DFT results

In-Ga-O in the amorphous phase (In:Ga at. ratio 1:1), O atom (bonded to 3 In and 1 Ga; 3.07 Å from the defect) at an O vacancy holding one H (charge -1; as H on metal; the missing O was bonded to 2 In and 2 Ga; nearest metals Ga at 1.9 Å, In at 2.1 Å, In at 2.2 Å, Ga at 2.3 Å and Ga at 3.6 Å)
functional: LAK on r2SCAN geometries
remark: such values missed their lab check; a learned potential made the glass; metals trap two of the electrons, and in HSE06 such forms are almost never as stable as charge +1; the sign means little, as η is near 1
¹⁷O NMR quadrupolar coupling parameter C_Q: 1.84 MHz

zinc-blende GaAs [F-43m], N on As's site next to a vacancy of As, net spin 0 μB at charge +3 and 1 μB at charge +2
functional: DD-r2SCAN
remark: one charge is never the lowest (negative U)
mass-weighted displacement ΔQ between charge states +3 and +2: 4.89 amu^½ Å
maximum displacement of any atom between the q = +3 and q = +2 geometries: 0.34 Å

InAlP2 [P-4m2, No. 115], K(In) center
functional: DFT (r2SCAN)
Bader charge of the K atom in charge state +1: 0.76 e
Bader charge of the K atom in charge state -1: 0.73 e
Bader charge of the K atom in charge state -2: 0.71 e

copper [Fm-3m, No. 225], Zn_Cu + H_i defect complex, 3.10 Å pair in a 108-site cell, 3 host atoms common to both first shells, H–Cu coordination number 6
functional: PBEsol on rescaled r2SCAN geometries
remark: not checked against measurements
binding energy E_b (positive values indicate an attractive interaction): 0.006 eV

isolated slab of 5 cation layers cleaved from bulk Fm-3m fluorite CeO2 parallel to (111), each face losing 1 O per 51 Å² and gaining 2 Cl for every O lost
functional: one-shot HSE06 on r2SCAN+rVV10 orbitals and geometries
remark: not checked against measurements; one-shot gaps come out too wide in this compound; the k-mesh can miss a band edge
electron affinity E_vac − E_C (avg. of both sides): 4.19 eV
theoretical bandgap (counting any surface states): 3.97 eV

monoclinic hafnium oxide, (W(Hf) + Zr(Hf)) complex, charge +2, atom: Zr with 7 O at 2.04 to 2.28 Å, part of the defect
functional: HSE06 ΔSCF on r2SCAN geometries
remark: such values missed their lab check, which had only other elements
Zr 3d core-level binding energy shift relative to substitutional Zr on the Hf site in charge state 0: 0.50 eV

a shorted capacitor of polar (Pca21) Hf0.5Zr0.5O2 (001) between W(110) electrodes, 8 cation planes thick, ordered alloy, bcc W strained to fit the film, abrupt single-domain model, polarization counted from cubic fluorite, with 1/2 O added for each outermost cation at its top interface
functional: LDA on r2SCAN+rVV10 geometries
remark: not checked against measurements; such voltages were far off in lab checks, mostly with the wrong sign
built-in potential at zero displacement field (top minus bottom electron barrier): -0.19 V

reactant complex of the gas-phase oxidative addition Rh(EtCp) + H2S → RhH(EtCp)(SH), S = 1
functional: PBE0-D3(BJ)//ωB97X-D3(BJ)
remark: not checked against measurements
enthalpy change from the free reactants at 298 K: -110.6 kJ mol⁻¹

amorphous oxide with a metal composition of In:Ga:Zn = 2:1:3, In atom (bonded to 5 O; 3.77 Å from the defect) at interstitial H (charge +1; as a hydroxyl; nearest metals Ga at 2.5 Å, In at 2.5 Å, Ga at 2.8 Å, Zn at 2.9 Å and In at 2.9 Å)
functional: DFT (r2SCAN)
remark: such values missed their lab check, which had only other elements; a learned potential made the glass
indium-115 quadrupolar coupling C_Q: -141 MHz
quadrupolar asymmetry: 0.35

aluminum nitride, (B(Al) + Zr(Al)) complex, charge 0, spin 1/2, about C1 symmetry, nucleus: Zr with 5 N at 2.08 to 2.77 Å, part of the defect and with the most spin
functional: PBEsol on HSE06 geometries
remark: not checked against measurements
⁹¹Zr nuclear quadrupole coupling constant (NQCC): -24.0 MHz

InAlP2 (P-4m2) with a substitutional C concentration of 6.8×10²⁰/cm³ (6.25% of In lattice sites), ordered (non-random) alloy, ordered array of neutral dopants, undoped-host r2SCAN cell, site point group Cs, SOC off
functional: LAK on r2SCAN geometries
remark: not checked against measurements; another form is close in energy, and other methods may prefer it
ΔE on doping, lowest split VBM level (minority spin): -0.171 eV
spectral weight of the lowest minority-spin level formed by the splitting of the top of the valence band: 12 %
energy of the second-lowest minority-spin VBM-derived level relative to the undoped VBM: -0.018 eV
VBM spectral weight in the second lowest of its split levels (minority spin): 44 %
doping shift of the third-lowest component of the split valence band edge, minority spin: 0.192 eV
share of the valence band edge spectral weight carried by its third-lowest sublevel, minority spin: 29 %

amorphous InGaZnO4 quenched at 3 K/ps, In atom (neighbours O at 2.12, 2.17, 2.20, 2.22, 2.23 and 2.29 Å; nearest metal Ga at 3.03 Å; 4.52 Å from the defect) at an O vacancy with one H 2.8 Å away (charge 0; as H on metal; the missing O was bonded to 1 Ga and 3 Zn; the metals nearest to the vacant site are Zn at 1.9 Å, In at 2.2 Å, Zn at 2.6 Å, Zn at 2.7 Å and Zn at 3.1 Å)
functional: DFT (r2SCAN)
remark: not checked against measurements; a learned potential made the glass; it may ionize in a larger cell; this method's Ga and In couplings were 30 to 70% too small in two measured radicals; the isotropic part lacks core polarization; this form is never the stable one in HSE06
A_iso(¹¹⁵In): 128 MHz
¹¹⁵In hyperfine coupling tensor principal component (smallest in magnitude): 127 MHz
¹¹⁵In hyperfine coupling tensor principal component (intermediate in magnitude): 128 MHz
principal hyperfine parameter A_ii of ¹¹⁵In (largest in magnitude): 129 MHz